crystal; space group; method; magnetic moment [μB/atom]
ytterbium magnesium antimonide (YbMg2Sb2); P-3m1; DFT (PBE); 0.0